Simulation summary

compound, case, theory, remark, result
the reaction CH3* → CH2* + H* on Mo/Si-terminated tetragonal MoSi2(110), -, optB88-vdW//rev-vdW-DF2, not checked against measurements, ΔE_rxn (species adsorbed separately) -0.01 eV
vitreous Si2N2O, "reaction Si-N + CH3OH → Si-OCH3 + H-N of one molecule with one Si-N bond, minimum from a search over such bonds", PBE0-D3(BJ) on r2SCAN+rVV10 geometries, the same calculation in r2SCAN+rVV10 missed its lab check on reaction energies; a learned potential made the glass; the attacked bond doesn't fully break, "energy change on reaction, starting from the free gas and the gas-free glass (negative when favoured) -0.93 eV"
"fluorinated α-Al2O3(0001), with 10.2 F per nm²", "ligand transfer F* + Al(CH3)3 → CH3* + AlF(CH3)2, which hands CH3 to a top Al atom (originally bonded to 2 O and 2 F; already with 2 CH3 in place of as many F), 1.37 nm² cell", RPBE//r2SCAN+rVV10, not checked against measurements; a state may be metastable; the starting surface has a lower form, "energy of reaction from isolated reactants to desorbed products, with the surface in its most stable structure found 1.17 eV"
reaction O2* → 2 O* on Ru(10-15) precovered with 2.2 tmm per nm², "1.35 nm² cell, tmm: trimethylenemethane", RPBE//rev-vdW-DF2, not checked against measurements; the layer rearranges into a lower form than its reference; an adsorbed state may be short-lived; it may split as it lands; the search may have missed a lower arrangement of the layer, ΔE_rxn (species adsorbed separately) -3.42 eV
Al(CH2CHCH2)(C2H5)2(ads) → Al(CH2CHCH2)(C2H5)(ads) + C2H5(ads) on Ni2Al3(10-11) with Al termination, -, rev-vdW-DF2, this method puts whole depositions too far uphill, ΔE_rxn (species adsorbed separately) -0.54 eV
Ni(tmeda)Cl2* + AlH2* → Ni(tmeda)Cl* + AlH2Cl* on the Al-terminated NiAl(100) surface, tmeda: tetramethylethylenediamine, optB88-vdW//rev-vdW-DF2, this method puts whole depositions too far uphill, ΔE_rxn (species adsorbed separately) -0.11 eV
"otherwise hydrogen-covered Si0.25Ge0.75(001)-(2×1) surface, epitaxially strained to the Si lattice parameter (−3.0%)", "reaction Cl* + H* → HCl(g) (recombinative desorption) at neighbouring atoms of two dimers in one row (Si-Cl and Si-H), 2.36 nm² supercell", HSE06-D3(BJ)//r2SCAN+rVV10, not checked against measurements; one random arrangement of the alloy, ΔE to the non-interacting products (reaction energy) 3.23 eV
the reaction MoHCp2Cl* + H* → MoCp2Cl* + H2* on Mo(110), -, RPBE//rev-vdW-DF2, "this method puts whole depositions too far uphill; an adsorbate's ring lies on the surface, and has nearly left its metal", ΔE_rxn (species adsorbed separately) 0.90 eV